First-principles data

low-density amorphous InGaZnO4 (5.53 g/cm³), In atom (with a share of the trapped electrons; neighbours O at 2.18, 2.28 and 2.42 Å; nearest metal Ga at 3.05 Å; 3.42 Å from the defect) at interstitial H (charge -1; as a hydroxyl; nearest metals Zn at 2.4 Å, Zn at 2.5 Å, Zn at 2.6 Å, In at 3.3 Å and Ga at 3.4 Å) / HSE06 ΔSCF on r2SCAN geometries (remark: not checked against measurements; a learned potential made the glass; it may ionize in a larger cell; metals trap two of the electrons, and in HSE06 such forms are almost never as stable as charge +1; includes a lasting rearrangement of the glass; without the cell's charged background, about 0.2 eV higher per unit of positive charge) / In 3d core-level binding energy shift relative to the In average in the defect-free film -0.55 eV
a-InGaO (In:Ga = 1:1), In atom (neighbours O at 2.09, 2.15, 2.17 and 2.24 Å; H at 1.90 Å; nearest metal In at 3.21 Å; 1.9 Å from the defect) at an O vacancy holding one H (charge -1; as H on metal; the missing O was bonded to 4 In; nearest metals In at 2.1 Å, In at 2.3 Å, In at 2.3 Å, In at 2.6 Å and Ga at 3.1 Å) / r2SCAN ΔSCF (remark: not checked against measurements; a learned potential made the glass; it may ionize in a larger cell; metals trap two of the electrons, and in HSE06 such forms are almost never as stable as charge +1; without the cell's charged background, about 0.2 eV higher per unit of positive charge) / In 3d core-level binding energy shift relative to the In average in the defect-free film -0.05 eV